Simulation summary

Crystal	Symmetry	Functional	Incompressibility [GPa]
CoPd$_3$Zr$_2$Si$_4$	C222	r²SCAN	169
Co$_3$Zn	R$\bar{3}$m	r²SCAN	181
MoMnFeAl	F$\bar{4}$3m	PBEsol	250
ThPo2Br2	C2/m	PET-MAD-S 1.6 (machine-learned potential)	23
SrCaNH	Imma	PET-OMAD-S (machine-learned potential)	55
VMnRuZn	F$\bar{4}$3m	MACE-MPA-0 (machine-learned potential)	158
FePtCu$_2$	P4mm	EAM (force field)	131
Ni4Bi2Sb2AsP3	P1	PET-OMat-S (machine-learned potential)	103
AgAlSiTeSe$_3$	P1	PBEsol	37
Mo4CoGaSe2S6	R3m	PET-OMat-S (machine-learned potential)	114
HfZr3Al2	P-3m1	PBEsol	112
Ge$_5$Sb$_3$	Pm$\bar{3}$m	PET-OMat-S (machine-learned potential)	44
CrCo5	Amm2	MEAM (force field)	200
ZrAuCu2Ni2	Imm2	SevenNet-0 (machine-learned potential)	154
AgAsO$_2$	C2	r²SCAN	49
FeCoNi$_3$	Cm	MEAM (force field)	192
Rb$_3$Na$_6$Sb$_2$AsO$_{12}$	I222	MACE-MPA-0 (machine-learned potential)	36
Ti$_3$Rh$_6$Sn$_2$Ge	Immm	PET-OMAD-S (machine-learned potential)	192
HfZr$_3$V$_3$N$_7$	R3m	PBEsol	274
NiPtSi$_2$	Pmn2$_1$	PBEsol	188
RuCo4Al4Si	Amm2	PET-OMat-S (machine-learned potential)	188
LaScI$_2$Br$_2$	Pm	rVV10	21
Rh$_2$ZnPdBi$_8$	I4/mmm	HSE06	79
GaAl5P3Sb3	Pmm2	r²SCAN	70